First-principles data

crystal, space group, system, functional, remark, result
an isolated pair of neutral Al and Fe atoms, -, "lowest electronic state found, relative to the separate atoms", scalar-relativistic MP2, not checked against measurements, potential energy of interaction with the atoms 0.15 Å apart 11428.0 eV; potential energy of interaction with the atoms 0.2 Å apart 6528.0 eV; potential energy of interaction with the atoms 0.25 Å apart 4156.5 eV; potential energy of interaction with the atoms 0.3 Å apart 2761.9 eV; potential energy of interaction with the atoms 0.35 Å apart 1858.7 eV; potential energy of interaction with the atoms 0.4 Å apart 1291.1 eV
HfZrO4, P-1, "Ta on Hf's site, an ordered alloy", G0W0 from r2SCAN + r2SCAN relaxation energies, "spin-orbit coupling matters here, and is left out; less sure for a partly filled d or f shell; the host's gap may be too narrow; not converged with the cell's size; not checked against measurements", charge-state transition level (0/+1) referenced to the VBM 4.71 eV
the gas-phase dissociation TaHF⁻ → TaF + H⁻, -, -, ωB97M-V//ωB97X-D3(BJ), not checked against measurements, reaction energy for dissociation at 0 K 3.09 eV
"TiN (100), bare", -, "RuO4 adsorbed on a full inhibitor layer of pivalic acid (bound by tBuCOOH → C5H9O2* + ½ H2; 3.9 per nm²), supercell area of 1.78 nm²", r2SCAN+rVV10, "its electronic state is in doubt; the adsorbed precursor is ionized, so this holds only at about one per cell; the reference layer relaxed to a lower form", d_min(O_molecule–H_inhibitor) 2.37 Å; precursor Ru height above the top non-hydrogen atom of the undisturbed layer 2.5 Å; net Bader charge of the adsorbed molecule -0.56 e